Calculated properties

Q: What does DFT (r2SCAN) give for Ga₂Rh₂Sr (Fddd, No. 70)?
A: The calculated energy band gap is 0.0 eV.

Task: estimate the DFT (r2SCAN) result for K2Cd2PbAs (P4mm).
Answer: mean atomic volume 30 Å³ per atom

Q: What does DFT (r2SCAN) give for W₃Sr₂Cs₂O₁₂ (C2, No. 5)?
A: The mean atomic volume is 20 Å³ per atom.

Task: estimate the hybrid DFT (HSE06) result for Ti₉Zr₅S₂₈ (C2/m, No. 12).
Answer: calculated smallest direct gap 1.00 eV

Task: estimate the DFT (r2SCAN) result for AgI₃ (P-6m2, No. 187).
Answer: mean atomic volume 49 Å³ per atom

Task: estimate the r2SCAN+D4 result for Cu4SI2 (P-3m1).
Answer: volumetric mass density 6.14 g/cm3 and energy above the lowest-energy combination of other phases 67 meV per atom

Task: estimate the DFT (r2SCAN) result for MgBiLiO₄ (Imma, No. 74) (temperature: 300).
Answer: maximum directional lattice thermal conductivity at 300 K from the Boltzmann transport equation with r2SCAN 11.45 W m-1 K-1, κ_lat along the lowest-conductivity axis (T = 300 K, r²SCAN) 7.35 W m-1 K-1, κph anisotropy (most conductive over least conductive direction) at T = 300 K in r2SCAN 1.6, mean κ_lat at 300 K with no phonon–isotope scattering (r2SCAN phonon BTE) 9.26 W m-1 K-1, mode-averaged phonon linewidth normalized by frequency at 300 K with the r2SCAN meta-GGA 1.7 % and fraction of the phonon thermal conductivity carried by interband tunneling at 300 K (r2SCAN BTE) 4 %

Q: What does DFT (PBE) give for Ga₂BaGe₂ (I4/mmm, No. 139)?
A: The mean atomic volume is 24 Å³ per atom.

Q: What does r2SCAN, of the electrons alone, at long wavelengths give for ScTeCl (Cmcm, No. 63)?
A: The linear birefringence is 1.003 and the optical index n is 2.688.

Task: estimate the DFT (PBEsol) result for Nb₂ScTbO₈ (C2, No. 5) (remark: 4f moments left out).
Answer: magnetic moment per atom 0.0 μB/atom

Q: What does an optimally tuned hybrid (PBE-based) give for wurtzite-derived Mg₂SbN₃?
A: The tuned fraction of short-range exact exchange is 23.9 % and the second central moment of the Wannier function used in the tuning procedure is 1.49 Å².

Task: estimate the DFT (PBEsol) result for Rh₂KGe₂ (I4/mmm, No. 139).
Answer: magnetic moment per atom 0.0 μB/atom

Task: estimate the DFT (r2SCAN) result for Zn(NO3)2 (Pa-3).
Answer: volumetric mass density 3.00 g/cm3, energy above the lowest-energy combination of other phases 5 meV per atom and cohesive energy (E_coh) 3.70 eV per atom

Q: What does DFT (r2SCAN) give for copper manganese antimonide (MnCuSb) (F-43m, No. 216)?
A: The volumetric mass density is 7.08 g/cm3, the energy above the lowest-energy combination of other phases is 28 meV per atom, the cohesive energy (E_coh) is 3.35 eV per atom and the total density of states (TDOS) at EF is 0.07 per eV per atom.

Task: estimate the PBEsol+DMFT at 600 K result for Mn₂CaAs₂ (P-3m1, No. 164) (double counting: following, kelvin: 600).
Answer: magnetic-ion contribution to the states at the poorer edge of the DMFT gap (0 if there is no gap or a wide band sets it) 34 %

Task: estimate the r2SCAN+rVV10 result for TlInS2 (Fd-3m).
Answer: formation energy -0.6 eV per atom